DFT results

Formula, Space group, Case, Method, Result
HfGe5N8, #166, "H_i[0] defect, 28-atom supercell, elemental reference states", DFT (r2SCAN), ΔEf 1.5 eV
LaY2Ni4Zn2, #12, -, DFT-PBEsol, density of states N(E) averaged over approximately EF ± 0.2 eV 0.708 states/eV per atom; VRH shear modulus G 33.92 GPa; Young's modulus (Voigt–Reuss–Hill average) 91.24 GPa; VRH Poisson's ratio 0.345; longitudinal wave speed cL in a polycrystal 4.475 km s⁻¹; isotropic aggregate VS 2.178 km s⁻¹